A (110) slab of MgC2 (magnesium acetylide) (about 14 Å thick, with silicon in place of the outermost carbon) was studied in DFT (PBEsol), where its computed bandgap equals 1.4 eV.
Within hybrid DFT (HSE06), a (110) slab of HfS (hafnium monosulfide) in No. 109 (t_film = 3.6 Å) (remark: doubtful: it includes the strain energy of another functional's geometry) is found to have a surface energy per unit area of 1.7 J/m2.
Within DFT (LDA), a (100) slab of Mn2Hg5 in No. 127 (t_film = 9.7 Å) (remark: doubtful: it includes the strain energy of another functional's geometry) is found to have a surface energy per unit area of 1.5 J/m2.
A (11-20) slab of Au2Cu3InSn6 in No. 148 (t_film = 7.5 Å) was studied in hybrid DFT (HSE06), where its E_vac − E_F equals 4.4 eV.
TaPd5 in No. 10 was studied in DFT (PBEsol), where its density of states within about 0.4 eV of the Fermi energy equals 0.538 states/eV per atom.
InGa4AsSb4 in No. 8 was studied in DFT (PBEsol), where its formation energy per atom equals -0.1 eV per atom.
Within vdW-DF2, the (010) surface of TiMo3 in P21/m (8.8 Å film) (remark: doubtful: it includes the strain energy of another functional's geometry) is found to have a surface energy per unit area of 2.1 J/m2.
Sc8Si3Te4Se in No. 166 was studied in GAM, where its density of states within about 0.4 eV of the Fermi energy equals 0.354 states/eV per atom.
YbPdBi in F-43m was studied in r²SCAN+SOC, where its mean atomic volume equals 25 Å^3/atom.
Within DFT (r2SCAN), a neutral vacant carbon site (site 1 of 3) in Nb2Ti3C5 in No. 166 (40-site supercell) is found to have a density of states within about 0.4 eV of the Fermi energy of 0.287 states/eV per atom.
Within DFT (r2SCAN), a neutral vacant hydrogen site in H2MnSeO5 in No. 15 (36 atoms per supercell, pure elements as reference) (remark: not the ground state) is found to have a defect formation enthalpy ΔH_f of 1.3 eV.
Within rev-vdW-DF2, NbWS3Te in Pm is found to have a density of states within about 0.4 eV of the Fermi energy of 0.491 states/eV per atom.
Within LAK, a neutral P vacancy in Cr6AlP in Pm-3 (32-atom cell) is found to have a density of states within about 0.4 eV of the Fermi energy of 0.654 states/eV per atom.
Within rVV10, Mg5Se4Te in No. 119 (remark: without LO-TO splitting) is found to have an ω_max(Γ) of 311 cm⁻¹.
Within PET-MAD-S 1.6 (machine-learned potential), a neutral vacant zinc site (site 1 of 2) in Hg3Zn2Se5 in No. 8 (30 atoms per supercell, pure elements as reference) is found to have a defect formation enthalpy ΔH_f of 2.9 eV.
Rb2Cu2ZrS4 in No. 2 was studied in DFT (r2SCAN), where its computed HOMO-LUMO gap equals 0.154 eV.